Calculated properties

PdGe2 (#64) by revTPSS (remark: doubtful: it includes the strain energy of another functional's geometry) => energy of formation -0.3 eV/atom